Computed values

According to DFT (PBEsol), LiCu8 in I4/mmm has a ΔE_f of -0.01 eV/atom. At the r2SCAN meta-GGA level, Ti2IrGa3 in R-3m shows a ΔE_f of -0.55 eV/atom. At the DFT-LDA level, VFeCu4 in Cmmm (remark: doubtful: it includes the strain energy of another functional's geometry) shows a ΔE_f of 0.06 eV/atom. According to SG4, Mg6Si2NF in Fm-3m has a ΔE_f of -0.65 eV/atom. At the DFT (PBEsol) level, Cd2HgZnTe4 in Cm shows a ΔE_f of -0.32 eV/atom. At the r2SCAN meta-GGA level, AgCuCdSiTe4 in I-4 shows a ΔE_f of -0.23 eV/atom. At the rev-vdW-DF2 level, AlB3N2As2 in Pmm2 shows a ΔE_f of 0.16 eV/atom. At the MACE-MPA-0+D3(BJ) (machine-learned potential) level, Sc2LiAgTe4 in Ima2 shows a ΔE_f of -0.98 eV/atom. At the MS-B86bl level, Ir2Co8NiPt in C2 (remark: doubtful: it includes the strain energy of another functional's geometry) shows a ΔE_f of 0.00 eV/atom. According to LAK, Sc2Ge2Te7 in C2/m (remark: doubtful: it includes the strain energy of another functional's geometry) has a ΔE_f of -0.37 eV/atom. At the DFT (PBEsol) level, Bi2TeO6 in Cmce shows a ΔE_f of -1.27 eV/atom. According to PET-OMat-S (machine-learned potential), Au7Cu in Fmmm has a ΔE_f of -0.01 eV/atom.